formula & functional & remark & result \\
\hline
the reaction Al(CH3CH(CH2)CH3)3* + Ta(CH3)3Cl2* → Al(CH3CH(CH2)CH3)3Cl* + Ta(CH3)3Cl* on Al-terminated Al3Ta(110) & harmonic transition-state theory on RPBE//rev-vdW-DF2 & an adsorbed state has a lower form, perhaps behind a barrier; a lower minimum lies just before the saddle & log10 of the forward rate constant in site⁻¹ s⁻¹ at 200 °C and unit coverages 5.3; log10 of the forward rate constant in site⁻¹ s⁻¹ at 300 °C and unit coverages 6.2; log10 of the forward rate constant in site⁻¹ s⁻¹ at 400 °C and unit coverages 6.8 \\
SiI$_2$N(CH$_3$)$_2$* → N(CH$_3$)$_2$* + SiI$_2$* on Si-terminated TaSi$_2$(10-12) & harmonic transition-state theory on optB88-vdW//rev-vdW-DF2 & the same calculation in rev-vdW-DF2 missed its lab check on barriers & 200 °C forward rate constant, log10(k/s⁻¹) 7.1; 300 °C forward rate constant, log10(k/s⁻¹) 8.2; 400 °C forward rate constant, log10(k/s⁻¹) 8.9; log10 of the backward rate constant in site⁻¹ s⁻¹ at 300 °C and unit coverages 8.4 \\
cyclo[CH(SiH$_3$)CHCHCHCH]* → Cp(ads) + SiH$_3$* on the Co/Si-terminated (110) surface of CoSi$_2$ & harmonic transition-state theory on optB88-vdW//rev-vdW-DF2 & the same calculation in rev-vdW-DF2 missed its lab check on barriers; it probably has a faster way to split & 200 °C forward rate constant, log10(k/s⁻¹) -10.3; 300 °C forward rate constant, log10(k/s⁻¹) -6.3; 400 °C forward rate constant, log10(k/s⁻¹) -3.6; log10 of the backward rate constant in site⁻¹ s⁻¹ at 300 °C and unit coverages -11.1; base-10 logarithm of the reactive sticking coefficient at 300 °C -13.4 \\
the reaction AlH2Cl* → AlHCl* + H* on W(110) & harmonic transition-state theory on optB88-vdW//rev-vdW-DF2 & the same calculation in rev-vdW-DF2 missed its lab check on barriers & 200 °C forward rate constant, log10(k/s⁻¹) 12.8; 300 °C forward rate constant, log10(k/s⁻¹) 12.8; 400 °C forward rate constant, log10(k/s⁻¹) 12.8; log10 of the backward rate constant in site⁻¹ s⁻¹ at 300 °C and unit coverages 11.5; base-10 logarithm of the reactive sticking coefficient at 300 °C 0.0 \\